Computed values

CuZnSb2 (P-3m1) by r2SCAN → real permittivity ε′ at 633 nm -15, imaginary relative permittivity (2nk) at 633 nm 15
BaGa2Si2 (Cmcm, orthorhombic) by r2SCAN → real permittivity ε′ at 633 nm 22, imaginary relative permittivity (2nk) at 633 nm 19
Ca2Ga3 (Fdd2, orthorhombic) by r2SCAN → real permittivity ε′ at 633 nm -7.7, imaginary relative permittivity (2nk) at 633 nm 23
Sr2Ir4Ge3As (P-4m2) by r2SCAN → real permittivity ε′ at 633 nm -5.4, imaginary relative permittivity (2nk) at 633 nm 16
Fe3Zn4 (I4/mmm) by r2SCAN → real permittivity ε′ at 633 nm -7.2, imaginary relative permittivity (2nk) at 633 nm 15
Al5HfRh (P4/mmm, tetragonal) by r2SCAN → real permittivity ε′ at 633 nm 3.0, imaginary relative permittivity (2nk) at 633 nm 21
MoRuTaV (P4mm, tetragonal) by r2SCAN → real permittivity ε′ at 633 nm -1.0, imaginary relative permittivity (2nk) at 633 nm 35
Ag2In3Sr2 (C2/m, monoclinic) by r2SCAN → real permittivity ε′ at 633 nm -11, imaginary relative permittivity (2nk) at 633 nm 16
SiZn8 (I4/mmm, tetragonal) by r2SCAN → real permittivity ε′ at 633 nm -32, imaginary relative permittivity (2nk) at 633 nm 12
Y5Ni2Se2 (Cmce) by r2SCAN → real permittivity ε′ at 633 nm 1.7, imaginary relative permittivity (2nk) at 633 nm 13
BaCa2MgPt (P4/mmm, tetragonal) by r2SCAN → real permittivity ε′ at 633 nm -5.0, imaginary relative permittivity (2nk) at 633 nm 11
AuHf2Rh (P4/mmm, tetragonal) by r2SCAN → real permittivity ε′ at 633 nm -8.3, imaginary relative permittivity (2nk) at 633 nm 8.1